DFT results

Mn substituting for Si at the (101) twin boundary in C54 TiSi2, 1.24 solute atoms per nm², with a the shortest axis and c the longest by RPBE (remark: not checked against measurements) => E_seg at the most stable site vs. the same site type in bulk TiSi2 (negative if bound) -0.75 eV